We ran r²SCAN on O6PoRa2Ti in #44 and found that its clamped-ion permittivity ε∞ computed with the r2SCAN functional is 5.31.
When ordered PbHf0.5Ti0.5O3 in #99 is calculated with r²SCAN, the clamped-ion permittivity ε∞ computed with the r2SCAN functional is 5.78.